DFT results

Calculations on the reaction MoHCp(CO)3* → MoHCp(CO)2* + CO* on Mo(110) precovered with 9.1 CO per nm² (1.75 nm² cell) with rev-vdW-DF2 (remark: the saddle has no imaginary mode on a rigid slab) yield a transition-state Mo–O bond length for the bond being broken of 2.60 angstrom, a q_Bader(ads) at the TS of -2.27 e and a zero-point energy contribution to the forward activation barrier of -0.03 eV.